{"compound": "Na₂Si₄O₉", "space_group": "C2/m, monoclinic", "method": "DFT (r2SCAN)", "mean surface energy of the equilibrium shape [J/m²]": 0.33, "share of the equilibrium shape on its main form of face [%]": 58, "flatness of the equilibrium shape": 1.94, "elongation of the equilibrium shape": 3.03, "sphericity of the equilibrium shape": 0.64, "formation energy of a 5 nm particle [eV per atom]": -2.757}
{"compound": "Ba3Y4O9", "space_group": "R32", "system": "(01-12) surface", "method": "DFT (r2SCAN)", "surface energy [J/m2]": 0.91}
{"compound": "Ba₆Zn₂MnHfMo₂O₁₈", "space_group": "Immm, orthorhombic", "method": "DFT (r2SCAN)", "calculated band gap [eV]": 1.77}
{"compound": "Ra₂P", "space_group": "P-3m1, trigonal", "method": "r²SCAN+D4", "volume [Å³/atom]": 54.9}
{"compound": "BaNi₂AsP", "space_group": "I4mm, tetragonal", "method": "DFT (r2SCAN)", "formation energy [eV/atom]": -0.81}
{"compound": "YZr₈Al₂Pb₄N₄", "space_group": "Pm, monoclinic", "method": "DFT-PBEsol", "density [g/cm³]": 7.97, "energy above competing phases [meV/atom]": 87, "states at Fermi level [per eV per atom]": 0.37}
{"compound": "KGd2H2Se2", "space_group": "P63/mmc", "method": "DFT (r2SCAN)", "formation energy [eV/atom]": -1.42}
{"compound": "pyrochlore Y₂Ti₂O₇", "method": "DD-r²SCANH with spin-orbit coupling", "excess of the least direct gap over the band gap by DD-r2SCANH [eV]": 0.00}
{"compound": "Ag10Ru(PO4)4F", "space_group": "C2", "method": "r²SCANh", "calculated band gap [eV]": 1.59}
{"compound": "SnGe₂O₆", "space_group": "C2/c, monoclinic", "method": "r²SCANh", "volume [Å³/atom]": 13.2}
{"compound": "Y₂BeC₂", "space_group": "I4/mmm, tetragonal", "method": "r²SCAN+rVV10", "magnetic moment [μB/atom]": 0.00}
{"compound": "Hf₈N", "space_group": "Pnnm, orthorhombic", "system": "(010) surface plane", "method": "DFT (r2SCAN)", "surface energy [J/m2]": 2.10}